Mg2YVO6 [Cc] was studied in PET-OMat-S (machine-learned potential), where its minimum optical phonon frequency ω_min at the Γ point (imaginary modes negative) equals 17.10 cm⁻¹.

Y2TaNbO8 [C2] was studied in SevenNet-l3i5 (machine-learned potential), where its minimum optical phonon frequency ω_min at the Γ point (imaginary modes negative) equals 111.2 cm⁻¹.

LiCuZrS3 [Cmcm] (+0.75% biaxial strain in the (001) plane) was studied in PBE, where its lattice constant a equals 3.682 angstrom, its unit-cell parameter b equals 12.44 angstrom, its c-axis lattice parameter equals 9.755 angstrom, its calculated density equals 3.833 g/cc, its average nearest-neighbor distance ⟨dNN⟩ equals 2.418 angstrom and its shortest S–neighbor distance in the first coordination shell equals 2.275 angstrom.

Within SevenNet-l3i5 (machine-learned potential), cadmium selenate [Cmcm] (+1.5% axial strain in the [100] direction) is found to have an atomic volume of 15.3 Å³ per atom.